LDA gives a sheet of PtNiSe2 [R3m] (4 layers) a density of states within about 0.2 eV of the Fermi level of 0.589 states/eV per atom.